crystal; space group; case; functional; result
orthorhombic HfPtGe2; Pmn21, orthorhombic; (1 0 0) surface plane, 7.7 Å film; r2SCAN; WF 4.44 eV
w-indium mononitride; -; (11-20) surface plane, 9.0 Å film; PBE; "mean nearest-neighbour distance 2.139 angstrom; film thickness measured between the outermost atomic centers 7.246 angstrom; shortest interatomic distance 2.083 angstrom"